Simulation summary

[r2SCAN+rVV10] As4 Ga4 S1 Zn1 (R3m, rhombohedral): calculated band gap = 1.08 eV